Computed values

We ran DFT (r2SCAN) on Sc5Hg4B8 (space group P-3m1) and found that its volume per atom is 13.6 Å^3/atom.
When Ni2InAl (space group Fm-3m) is calculated with DFT (r2SCAN), the volume per atom is 13.5 Å^3/atom.